DFT results

PaSc2Os3 [P-3m1]
functional: r2SCAN
ε″ (interband, 3 eV): 22
ε″ (interband, 5 eV): 14

IrLa$_2$Zn$_7$ [P$\bar{4}$m2]
functional: r2SCAN
ε″ (interband, 3 eV): 8.8
ε″ (interband, 5 eV): 7.1

La$_2$PdPtSb$_2$ [P3m1]
functional: r2SCAN+rVV10
ε″ (interband, 3 eV): 12
ε″ (interband, 5 eV): 8.4

Al$_5$CePt [P4/mmm]
functional: r2SCAN
ε″ (interband, 3 eV): 13
ε″ (interband, 5 eV): 13

Au$_3$Cu$_3$Ga$_2$ [R32]
functional: r2SCAN
ε″ (interband, 0.5 eV): 45
ε″ (interband, 0.75 eV): 39
ε″ (interband, 1 eV): 25
ε″ (interband, 1.25 eV): 31
ε″ (interband, 1.5 eV): 40
ε″ (interband, 2 eV): 28

GeRh$_5$Sc$_2$Si$_2$ [P4/mbm]
functional: r2SCAN
ε″ (interband, 3 eV): 15
ε″ (interband, 5 eV): 10

Al$_2$Si$_3$Sr$_3$ [Cmcm]
functional: r2SCAN
ε″ (interband, 3 eV): 12
ε″ (interband, 5 eV): 6.6

Li2AgAl2 [R-3m]
functional: r2SCAN
ε″ (interband, 0.5 eV): 9.5
ε″ (interband, 0.75 eV): 4.2
ε″ (interband, 1 eV): 4.8
ε″ (interband, 1.25 eV): 6.9
ε″ (interband, 1.5 eV): 10
ε″ (interband, 2 eV): 25

Pu2RuAg [P4/mmm]
functional: r2SCAN
ε″ (interband, 0.5 eV): 59
ε″ (interband, 0.75 eV): 46
ε″ (interband, 1 eV): 43
ε″ (interband, 1.25 eV): 38
ε″ (interband, 1.5 eV): 30
ε″ (interband, 2 eV): 24

AgCl$_2$F$_2$Rb$_2$ [I4/mmm]
functional: r2SCAN
ε″ (interband, 0.5 eV): 2.3
ε″ (interband, 0.75 eV): 2.8
ε″ (interband, 1 eV): 1.4
ε″ (interband, 1.25 eV): 0.57
ε″ (interband, 1.5 eV): 0.46
ε″ (interband, 2 eV): 1.1

AuInMg$_3$ [C2/m]
functional: r2SCAN
ε″ (interband, 3 eV): 8.7
ε″ (interband, 5 eV): 2.1

RhSnSb [P21/c]
functional: r2SCAN
ε″ (interband, 3 eV): 24
ε″ (interband, 5 eV): 9.8

α-SV$_3$
functional: r2SCAN
ε″ (interband, 0.5 eV): 77
ε″ (interband, 0.75 eV): 80
ε″ (interband, 1 eV): 60
ε″ (interband, 1.25 eV): 48
ε″ (interband, 1.5 eV): 43
ε″ (interband, 2 eV): 33

Sc4Pt3 [R-3m]
functional: r2SCAN
ε″ (interband, 3 eV): 5.5
ε″ (interband, 5 eV): 14

CuIrSc$_2$ [P4/mmm]
functional: r2SCAN
ε″ (interband, 0.5 eV): 38
ε″ (interband, 0.75 eV): 30
ε″ (interband, 1 eV): 29
ε″ (interband, 1.25 eV): 24
ε″ (interband, 1.5 eV): 19
ε″ (interband, 2 eV): 9.7

LaRuPdSi2 [I-4m2]
functional: r2SCAN
ε″ (interband, 0.5 eV): 41
ε″ (interband, 0.75 eV): 36
ε″ (interband, 1 eV): 30
ε″ (interband, 1.25 eV): 20
ε″ (interband, 1.5 eV): 18
ε″ (interband, 2 eV): 18

AlMn$_3$Ru$_4$ [Pmmm]
functional: r2SCAN
ε″ (interband, 3 eV): 23
ε″ (interband, 5 eV): 9.1

RuSb$_2$Te [Immm]
functional: r2SCAN+rVV10
ε″ (interband, 3 eV): 26
ε″ (interband, 5 eV): 10

AgMg$_2$Zn$_2$ [C2/c]
functional: r2SCAN
ε″ (interband, 0.5 eV): 87
ε″ (interband, 0.75 eV): 57
ε″ (interband, 1 eV): 50
ε″ (interband, 1.25 eV): 41
ε″ (interband, 1.5 eV): 35
ε″ (interband, 2 eV): 24

Ta2Ni9Al [P4/mmm]
functional: r2SCAN
ε″ (interband, 3 eV): 23
ε″ (interband, 5 eV): 7.8

InIr$_4$La$_2$Sn$_3$ [P$\bar{4}$m2]
functional: r2SCAN
ε″ (interband, 0.5 eV): 37
ε″ (interband, 0.75 eV): 42
ε″ (interband, 1 eV): 30
ε″ (interband, 1.25 eV): 26
ε″ (interband, 1.5 eV): 20
ε″ (interband, 2 eV): 17

HfSbZr [Pnma]
functional: r2SCAN
ε″ (interband, 3 eV): 14
ε″ (interband, 5 eV): 8.9

GaZn$_4$Zr$_5$ [P4/mmm]
functional: r2SCAN
ε″ (interband, 3 eV): 16
ε″ (interband, 5 eV): 6.7

IrAuZn2 [P4/mmm]
functional: r2SCAN
ε″ (interband, 0.5 eV): 35
ε″ (interband, 0.75 eV): 31
ε″ (interband, 1 eV): 36
ε″ (interband, 1.25 eV): 26
ε″ (interband, 1.5 eV): 22
ε″ (interband, 2 eV): 19

Ag$_2$BaLaSb$_2$ [P$\bar{3}$m1]
functional: r2SCAN+rVV10
ε″ (interband, 3 eV): 11
ε″ (interband, 5 eV): 8.0

IrLaSi [P2$_1$/c]
functional: r2SCAN
ε″ (interband, 0.5 eV): 45
ε″ (interband, 0.75 eV): 27
ε″ (interband, 1 eV): 22
ε″ (interband, 1.25 eV): 18
ε″ (interband, 1.5 eV): 18
ε″ (interband, 2 eV): 18

MgNi$_4$P$_3$ [P4/mmm]
functional: r2SCAN
ε″ (interband, 0.5 eV): 63
ε″ (interband, 0.75 eV): 32
ε″ (interband, 1 eV): 27
ε″ (interband, 1.25 eV): 17
ε″ (interband, 1.5 eV): 15
ε″ (interband, 2 eV): 8.5

ordered Ta$_{0.875}$Nb$_{0.125}$ [I4/mmm]
functional: r2SCAN
ε″ (interband, 3 eV): 16
ε″ (interband, 5 eV): 16

Pt$_3$Si$_4$Ti$_2$ [Cmce]
functional: r2SCAN
ε″ (interband, 3 eV): 15
ε″ (interband, 5 eV): 11

ZrPtZn5 [P4/mmm]
functional: r2SCAN
ε″ (interband, 0.5 eV): 39
ε″ (interband, 0.75 eV): 33
ε″ (interband, 1 eV): 22
ε″ (interband, 1.25 eV): 16
ε″ (interband, 1.5 eV): 16
ε″ (interband, 2 eV): 13

AuCaGa$_3$ [Cmcm]
functional: r2SCAN
ε″ (interband, 3 eV): 15
ε″ (interband, 5 eV): 5.4

ScPd15Zn4 [P4/mmm]
functional: r2SCAN
ε″ (interband, 3 eV): 12
ε″ (interband, 5 eV): 5.8